compound	symmetry	system	theory	remark	result
BaSr2CaTe4	P2/m	Se substituting for Te (next to 1 Ba, 2 Ca and 3 Sr), 1 in 16	HSE06 hybrid DFT	-	a-axis lattice constant 8.188 angstrom; b 4.735 angstrom; unit cell dimension c 8.193 angstrom; ⟨dNN⟩ (dopant site, 6-fold coordination) 3.252 angstrom; ΔV_atom/V_atom -1.053 %
Ba2InO6W	#225	-	SG4	-	average DOS within approximately ±0.4 eV of the Fermi level 0.579 states/eV per atom
Sc4PtAu2Zn	R-3m	(11-20) surface, 11.7 Å film	r2SCAN meta-GGA	-	work function 3.74 eV
rocksalt yttrium monosulfide(001) surface	#225	16.4 Å thick film	DFT-LDA	-	surface formation energy 0.81 J/m²
AgBiP2Se6	#148	-	rev-vdW-DF2	-	direction-averaged hole mass mh (harmonic mean) 1.533 m₀
HfS2Se8Sn4	#156	Fe(Sn) center (site 2 of 4), substituted fraction x = 1/12	HSE06 hybrid DFT	-	net μ_spin per cell 2 μ_B; maximum local spin moment 2.953 μ_B
Al4CuNiRu2(100) surface	#107	6.0 Å thick film	r2SCAN meta-GGA	-	average DOS within approximately ±0.2 eV of the Fermi level 0.603 states/eV per atom
FePtTa4	#124	V(Fe)^× center, simulation box of 24 atoms	r2SCAN meta-GGA	-	average outward displacement of the defect's nearest neighbors -0.036 angstrom; maximum change in position of a host atom 0.057 angstrom
Cr2Pd9Zn	#123	Mo(Cr) center, substituted fraction x = 1/8	PET-OMat-S (machine-learned potential)	not the ground state	substitution energy -0.24 eV
BCaPdPt3	#191	Au(Pd) center, substituted fraction x = 1/6	r²SCAN+SOC	-	average DOS within approximately ±0.4 eV of the Fermi level 0.398 states/eV per atom
PSiTa	-	film with its surfaces parallel to the (100) planes, roughly 8 angstroms thick, using the ordered phase's crystallographic axes, outermost tantalum atoms replaced by vanadium	DFT (PBEsol)	-	average DOS within approximately ±0.2 eV of the Fermi level 0.519 states/eV per atom; spin polarisation near the Fermi level -8.51 %; maximum local spin moment 0.398 μ_B
Ir2Cu3Al5	C2/m	neutral Ir interstitial, 30-atom cell, from the pure elements	r2SCAN meta-GGA	-	E_f -0.79 eV
CrF6Mg	#149	-	r2SCAN meta-GGA	-	a-axis lattice constant 4.782 angstrom; unit cell dimension c 4.503 angstrom; density ρ 3.543 g/cm³; mean nearest-neighbour distance 1.849 angstrom; shortest interatomic distance 1.828 angstrom
HfZr2S6	P-3m1	neutral S vacancy (next to 3 S and 4 Zr), 36-atom cell, from the pure elements	PET-OMAD-S+D3(BJ) (machine-learned potential)	-	E_f 0.89 eV
Cs2LiCrBr6	P-3m1	(10-10) surface, 12.9 Å film	HSE06 hybrid DFT	-	calculated band gap Eg 2.92 eV
CuIn3Ir2Mg3	#189	-	DFT (PBEsol)	-	atomic volume 17.4 Å³ per atom
S2Se4Zr3	-	Bi(Se) center (site 1 of 2) in a sheet, substituted fraction x = 1/12	vdW-DF-cx	-	calculated E_gap (HOMO-LUMO) 0.000 eV
Hf4N15OTa2Zr10	#1	-	r²SCAN+SOC	-	average DOS within approximately ±0.4 eV of the Fermi level 0.275 states/eV per atom
Fe7Co	I4/mmm	-	MEAM (force field)	-	C44 129.5 GPa; Poisson's ratio (Voigt–Reuss–Hill average) 0.307; polycrystalline longitudinal elastic wave velocity vl 6.069 km/s; shear sound speed (polycrystalline) 3.204 km/s; θD from elastic constants 470.1 K
Au2IrZn5(100) surface	#139	10.0 Å thick film	SOGGA	-	average DOS within approximately ±0.2 eV of the Fermi level 0.270 states/eV per atom
MnPd3Al4	P4/mmm	(110) surface, 4.2 Å film	MACE-MPA-0 (machine-learned potential)	-	surface formation energy 1.30 J/m²
CsCl2	I4/mmm	(110) surface, 10.0 Å film	HSE06 hybrid DFT	-	electron affinity (EA) 2.71 eV
CuRuZn2(10-10) surface	#166	7.7 Å thick film	r²SCAN+D3(BJ)	-	work function 4.45 eV
Ag2Cu3Pd4	#12	V(Ag)^× center, simulation box of 36 atoms	r2SCAN meta-GGA	-	average DOS within approximately ±0.4 eV of the Fermi level 0.546 states/eV per atom
LaMgSn2	#121	Sr(La) center (12-fold site), substituted fraction x = 1/8	r²SCAN+SOC	-	average DOS within approximately ±0.4 eV of the Fermi level 0.319 states/eV per atom
D022 VPt3	I4/mmm	(100) surface, 7.7 Å film	DFT-LDA	doubtful	work function 5.55 eV
NbO-type tungsten mononitride(110) surface	-	12.5 Å thick film	r2SCAN meta-GGA	-	average DOS within approximately ±0.2 eV of the Fermi level 0.428 states/eV per atom
Ti3Zn2O	P4132	(001) surface, 6.7 Å film	WC	doubtful: it includes the strain energy of another functional's geometry	surface formation energy 2.48 J/m²
Cu2LaP2(100) surface	#139	5.8 Å thick film	HSE06 hybrid DFT	doubtful: it includes the strain energy of another functional's geometry	surface formation energy 1.42 J/m²
AlAs3GaIn(11-20) surface	#156	8.2 Å thick film	HSE06 hybrid DFT	-	surface formation energy 0.61 J/m²
titanium trifluoride	#221	Mn(Ti) center, substituted fraction x = 1/8	r2SCAN meta-GGA	-	a-axis lattice constant 3.926 angstrom; ⟨dNN⟩ (dopant site, 6-fold coordination) 2.059 angstrom; ΔV_atom/V_atom 1.196 %
GeRh2(100) surface	#62	8.1 Å thick film	DFT (PBEsol)	-	work function 4.58 eV